At the HSE06 hybrid DFT level, Ruddlesden–Popper Sr3Ti2O7 [I4/mmm] shows a computed maximum gap around the Fermi energy of 3.470 eV and a computed energy gap between occupied and unoccupied states of 3.470 eV. In experiments on it, the band gap is 3.2 eV (layered perovskite). According to HSE06 hybrid DFT, the (10-11) surface plane of AgAsO3 [R-3] (12.4 Å slab) has a CBM depth below vacuum of 4.99 eV. According to r2SCAN meta-GGA, a neutral Co antisite on the Al site in FeCoNiAl [F-43m] (supercell of 32 atoms) (remark: doubtful) has a total spin moment per cell of 43.82 μB. According to HSE06 hybrid DFT, a substitutional Fe impurity at the In site in B1 InN (1-in-16 replacement) (remark: doubtful: it includes the strain energy of another functional's geometry) has an energy of substitution of 0.18 eV.